copper–barium neutral-atom pair in isolation, most stable electronic state found by scalar-relativistic r2SCAN → energy separation of the two lowest-lying electronic configurations found at an internuclear distance of 0.45 Å 0.67 eV, energy separation of the two lowest-lying electronic configurations found at an internuclear distance of 0.5 Å 0.33 eV, energy separation of the two lowest-lying electronic configurations found at an internuclear distance of 0.6 Å 0.29 eV, energy separation of the two lowest-lying electronic configurations found at an internuclear distance of 0.7 Å 0.04 eV, energy separation of the two lowest-lying electronic configurations found at an internuclear distance of 0.8 Å 0.06 eV, energy separation of the two lowest-lying electronic configurations found at an internuclear distance of 0.9 Å 0.63 eV
surface-bound CoF2 on silicon-terminated CoSi2(111) by r2SCAN+rVV10//rev-vdW-DF2 (remark: the same calculation in rev-vdW-DF2 missed its lab check on binding energies; some starts fell apart, so it may be short-lived) → Gibbs free energy change on adsorption (harmonic) at 200 °C and 10 Pa -1.87 eV, Gibbs free energy change on adsorption (harmonic) at 300 °C and 10 Pa -1.61 eV, Gibbs free energy change on adsorption (harmonic) at 400 °C and 10 Pa -1.35 eV
interstitial H near the interface of amorphous Al2O3 on amorphous InGa3Zn2O8, 1.4 Å into the amorphous InGa3Zn2O8 from interface 2, bonded to 1 O at charge +1, bonded to 2 Ga at charge -1 by HISS (remark: one site in one model; a metastable level in HSE06; the same calculation in HSE06 missed its lab check) → thermodynamic charge-state transition energy (0/-1) measured from the valence band top of amorphous InGa3Zn2O8 2.70 eV
intermediate in the aqueous cleavage of the Si-O bond of Si(OSiH3)2(SiH3)-OSiH3 (a cluster model of silicon's native oxide) by acid hydrolysis with H3O⁺, 3 further explicit waters, etchant at 1 mol/L, associative path; at this point: adduct by B3LYP-D4/C-PCM → r(Si–O_leaving) 1.903 Å
interstitial O at the tetragonal WSi2(110)/Ti-terminated TiN(111) interface, 1 solute per 0.71 nm², 4:9 surface unit cell match, twist angle 0.2°, TiN strain 1.2% and 0.4% by RPBE (remark: the same calculation in r2SCAN missed its lab check; an idealized interface, with no sites tried inside the TiN; the conductor would break within itself first) → change in ideal work of separation per segregant atom, Rice-Wang thermodynamic model, segregant on the WSi2 fracture surface (negative if embrittling) -1.11 eV
Si–Sn bond cleavage in SiF3-SnH3 (a cluster model of SiGeSn) by F⁻ in aqueous solution, 3 additional explicit water molecules, 1 M etchant, associative mechanism by ωB97M-V/SMD//B3LYP-D4 (remark: this method missed its lab check) → free energy of intermediate 1 (adduct) at 25 °C with respect to the separated reactants -21.6 kJ/mol, free energy of the second transition state (formation of the Si–O bond) relative to the isolated reactants at 25 °C -7.0 kJ/mol, G(INT2, adduct) − G(separated reactants) at 25 °C -19.8 kJ/mol, G(TS3, Si-Sn breaking) − ΣG(isolated reactants) at 25 °C -8.1 kJ/mol, Gibbs free energy of intermediate 3 (bond cleaved, new group on the central atom) relative to the separated reactants at 25 °C -21.2 kJ/mol, fourth transition-state free energy with respect to infinitely separated reactants (2 hydrogen transfers, 25 °C) -13.8 kJ/mol
Cd-doped m-HfO2 (P21/c), 6.25 cat% Cd, with 3.12% compensating O vacancies, fully relaxed, single Hf30Cd2O62 SQS by r2SCAN (remark: not checked against measurements) → energy difference from the polar Pca2_1 phase, E − E(Pca2_1) -48.8 meV per formula unit
amorphous In-Ga-Zn oxide (In:Ga:Zn = 3:1:1), In atom (bonded to 5 O; to 6 O without the defect; 1.69 Å from the defect) at an O vacancy (charge 0; the missing O was bonded to 2 In and 1 Zn; nearest metals In at 1.7 Å, Zn at 1.8 Å, In at 1.9 Å, In at 3.3 Å and Zn at 3.3 Å) by r2SCAN (remark: not checked against measurements; a learned potential made the glass; it may ionize in a larger cell; includes a lasting rearrangement of the glass; with the core hole its sign may differ) → In 1s binding energy shift in the initial-state approximation, relative to the In mean in the pristine film -0.10 eV, In 1s BE shift (initial state only, same atom, defective minus pristine) 0.43 eV
non-crystalline AlOF, reaction Al* + 3 F* + 2 CO(g) → Al vacancy + AlF3(CO)2(g) at a top Al atom (originally bonded to 4 F and 2 O), after surface restructuring, in a cell of 1.39 nm² by rev-vdW-DF2//r2SCAN+rVV10 (remark: not checked against measurements; one site of one small amorphous model) → overall energy of reaction per atom etched 3.69 eV
reaction TiF3Cl(g) + e⁻ → TiF3⁻(g) + Cl(g) by PBE0-D3(BJ)//ωB97X-D3(BJ) (remark: not checked against measurements) → thermochemical threshold E_th(0 K) 3.12 eV
In0.5Ga0.5As/InP(001) with the In0.5Ga0.5As coherently strained to the substrate, mean line of the regular Ga atoms inside the In0.5Ga0.5As in a stack by r2SCAN ΔSCF on HSE06 geometries (remark: one small model of the interface; the alloy is an ordered stand-in) → offset of the In0.5Ga0.5As-VBM-referenced Ga 2p binding energy from the vacuum-referenced value for GaCl3 vapor -9.34 eV
hydroxylated (-111) surface of monoclinic HfO2 with 2.3 terminal and 2.3 bridging OH groups per nm², N atom (in C6H18HfN3O3; bonded to 2 C and Hf) of the adsorbed product of the step O-Hf(NMe2)3* + O3 → O-Hf(NMe2)2(NMeCH2-OOOH)* (earlier: Hf(NMe2)4 binds at O-H and loses NMe2 as HNMe2), adsorbate coverage of 0.76 per nm² by HSE06 ΔSCF on r2SCAN+rVV10 geometries (remark: not checked against measurements; the product may have lower forms) → N 1s binding energy minus that of N bonded to 2 C and one Hf in Hf(NMe2)4 gas -0.58 eV
otherwise H-terminated 4H-SiC(000-1) with bilayer steps, reaction SiCl2(g) → SiCl2* (addition to dangling bonds; the Si atom bridges the two sites) at two neighbouring atoms of a step's edge (bare Si and bare Si), 2.62 nm² slab cell by ωB97M-V//r2SCAN+rVV10 (remark: not checked against measurements; a structure isn't fully relaxed; its electronic state is in doubt) → E(product) − E(separated reactants) -3.53 eV
amorphous gallium zinc oxide with an atomic Ga:Zn ratio of 1:2, O atom (bonded to 1 Ga and 2 Zn at 1.81 to 1.88 Å), no defects, quench #1 by r2SCAN (remark: such values missed their lab check; a learned potential made the glass) → ¹⁷O quadrupole coupling constant (C_Q) 4.42 MHz, electric-field-gradient (EFG) asymmetry η 0.56
bare W(110), HCOOH adsorbed, 1.13 nm² cell by transition-state theory on rev-vdW-DF2//r2SCAN+rVV10 (remark: this method missed its lab check on desorption) → activation energy of non-dissociative desorption at 250 °C (Arrhenius) 1.73 eV, log10[k_des,mol (s⁻¹)] at 150 °C -2.3, log10[k_des,mol (s⁻¹)] at 250 °C 1.7, log10[k_des,mol (s⁻¹)] at 350 °C 4.3, log10[k_des,mol (s⁻¹)] at 450 °C 6.2
WOCl4 on p(2×2)-O/Ru(0001), 0.25 ML O in hcp hollows, molecular adsorbate, areal density 0.99 nm⁻² by rev-vdW-DF2 (remark: at best metastable, as a reacted form is lower in r2SCAN+rVV10) → shortest W(adsorbate)-O(surface) bond length 2.04 Å
an adlayer of atomic H on Si-terminated tetragonal MoSi2(112), 1.24 nm² cell by RPBE//rev-vdW-DF2 (remark: not checked against measurements) → mean energy of formation per adsorbate from H2(g) at 0.8 per nm² -0.47 eV, mean energy of formation per adsorbate from H2(g) at 2.4 per nm² -0.42 eV, mean energy of formation per adsorbate from H2(g) at 4.8 per nm² -0.33 eV, mean energy of formation per adsorbate from H2(g) at 7.3 per nm² -0.28 eV, mean energy of formation per adsorbate from H2(g) at 9.7 per nm² -0.26 eV, mean energy of formation per adsorbate from H2(g) at 12.1 per nm² -0.16 eV
clean (111) surface of rhodium, F atom (bonded to N; one of 3 alike) of intact adsorbed NF3, adsorbate coverage of 1.01 per nm² by RPBE ΔSCF on r2SCAN+rVV10 geometries (remark: its lab check passed, but had no case like this; at best metastable, as a reacted form is lower) → F 1s core-electron binding energy (CEBE) from E_F on a scale anchored to one measured line 685.43 eV
bare C54-TiSi2(001) slab, reaction C3H9Si* + H2 → C3H10Si + H* at a full inhibitor layer of (dimethylamino)trimethylsilane (bound by SiMe3(NMe2) → SiC3H9* + C2H6N*; 1.3 per nm²), 1.57 nm² slab cell, gas phase at 10 Pa by transition-state theory on rev-vdW-DF2//r2SCAN+rVV10 (remark: r2SCAN+rVV10 missed its lab check on layers' densities and losses; a higher saddle may lie on the way; the slab has a lower form) → log10 of the reactive uptake coefficient at 250 °C -4.9
the gas-phase reaction WCl5 + Si(OH)2(OSiH3)2 → W(OSi(OH)(OSiH3)2)Cl4 + HCl, second reactant: a molecular model of a geminal silanol; surface modeled: silica by ωB97X-D3(BJ) → molar reaction entropy Δ_rS at T = 298 K and p = 1 bar -47.7 J/(mol K), zero-point energy correction to the reaction enthalpy -7.5 kJ/mol
O* + NH2* → OH* + NH* on Al-terminated RuAl(100) by optB88-vdW//rev-vdW-DF2 (remark: the same calculation in rev-vdW-DF2 missed its lab check; a lower minimum lies just before the saddle) → ΔE‡ from the separately adsorbed reactants 0.69 eV
gas-phase dissociative ionization e⁻ + IrCp(CO)(PF3) → Ir(CO)(PF3)⁺ + Cp + 2 e⁻ by B2GP-PLYP-D3(BJ)//ωB97X-D3(BJ) (remark: not checked against measurements) → thermochemical threshold E_th(0 K) 12.72 eV
magnesium oxide, S_O, with 1 × 10²⁰ cm⁻³ of charge-neutral defects by PBEsol (partly with r2SCAN force constants) + T-matrix and Boltzmann transport (remark: the same calculation in r2SCAN missed its lab check) → average defect scattering rate of 2 THz phonons from mass contrast alone 0.043 ns⁻¹, average defect scattering rate of 3 THz phonons from mass contrast alone 0.23 ns⁻¹, average defect scattering rate of 4 THz phonons from mass contrast alone 0.79 ns⁻¹, average defect scattering rate of 6 THz phonons from mass contrast alone 5.3 ns⁻¹, average defect scattering rate of 8 THz phonons from mass contrast alone 13 ns⁻¹, average defect scattering rate of 12 THz phonons from mass contrast alone 20 ns⁻¹
a-InGaZnO4 (low density, 4.75 g/cc), O atom (bonded to 2 Ga and 1 Zn at 1.85 to 2.08 Å), no defects, quench #6 by HSE06 on r2SCAN geometries (remark: such values missed their lab check; a learned potential made the glass) → ¹⁷O quadrupole coupling constant (C_Q) 5.00 MHz
amorphous Al2O3 with 7.2 OH per nm², inhibitor layer of methanesulfonic acid (bound by MeSO3H + OH* → CH3SO3* + H2O), 1.11 nm² cell, 0.9 molecules per nm² by r2SCAN+rVV10 (remark: one patch of a glass that a learned potential made; the slab has a lower form) → average length of the O–Al bonds anchoring the molecules to the surface 1.84 Å, average Bader charge on each molecule's largest adsorbed fragment -0.90 e, change in the surface-normal dipole moment per cell compared with the uninhibited surface, positive if its positive end is on the vacuum side 0.22 e Å
hydrogen–lithium neutral-atom pair in isolation, lowest state found, classical two-body scattering using the repulsive portion of V(R), COM collision energy by scalar-relativistic Hartree-Fock (remark: not checked against measurements) → momentum transfer cross-section σ_mt at a collision energy of 100 eV 0.218 Å², momentum transfer cross-section σ_mt at a collision energy of 300 eV 0.0574 Å²
gas-phase reaction ZrCl4 + HI → ZrCl3I + HCl by transition-state theory with Eckart tunneling on ωB97M-V//ωB97X-D3(BJ) (remark: this method missed its lab check on rates) → log10 of the reaction efficiency k/k_coll at 100 °C in the high-pressure limit -9.2, log10 of the reaction efficiency k/k_coll at 200 °C in the high-pressure limit -8.0, log10 of the reaction efficiency k/k_coll at 300 °C in the high-pressure limit -7.1, log10 of the reaction efficiency k/k_coll at 400 °C in the high-pressure limit -6.5
AlSb (space group F-43m), slip by 1/6[11-2] on (111), in the glide set by LDA on r2SCAN geometries (remark: not checked against measurements) → unstable stacking fault energy γ_usf with relaxation only normal to the slip plane 1127 mJ/m², generalized stacking fault energy (GSFE) at the end of the slip path, relaxed only normal to the fault plane 25.2 mJ/m²
zinc-blende AlN co-doped with 4.17% Mg on the cation sublattice and 4.17% O on the anion sublattice, fully relaxed, single Al46Mg2N46O2 SQS by LDA (remark: not checked against measurements) → energy relative to the wurtzite phase 47.4 meV per formula unit
gaseous W(NtBu)(NMe2)2, name: (tert-butylimido)bis(dimethylamido)tungsten by ωB97M-V//ωB97X-D3(BJ) → tungsten 5d content of the orbital containing the added electron in the relaxed negative ion 59 %, tungsten 6s content of the orbital containing the added electron in the relaxed negative ion 34 %, root-mean-square (RMS) radius of the orbital occupied by the extra electron in the geometry-optimized anion 1.9 Å
Mo2N (space group I41/amd), Al migration by the vacancy mechanism, on Mo's site, paired with a vacancy of Mo, rich limits set by the pure elements or spontaneous vacancies, ignoring other compounds by optB86b-vdW on r2SCAN geometries (remark: the same calculation in r2SCAN missed its lab check; the host's order may not be its lowest; the perfect host can distort, which makes this less sure; may not be converged with the cell's size; diffusion in real samples may be far faster) → activation energy of diffusion with equilibrium vacancies, Mo-rich 3.05 eV, activation energy of diffusion with equilibrium vacancies, N-rich 2.80 eV
strontium titanate (space group Pm-3m, #221), cubic perovskite structure, in tension along [110], other stresses relaxed by HSE06 on r2SCAN geometries (remark: the same calculation in r2SCAN missed its lab check; in r2SCAN the structure is unstable, or nearly so, even before it's strained; earlier instabilities weren't tested) → ideal tensile strength estimated at the r2SCAN peak strain 60.6 GPa